When ordered Ba0.75Sr0.25O2 [Imm2] is calculated with PBEsol, the bulk modulus B_0 is 48 GPa.
We ran LDA on FeB [Cmcm] and found that its magnetization M is 0.7 μB/atom. As measured, FeB (Pnma) has a saturation moment per atom of 0.56 μB (extrapolated to 0 K).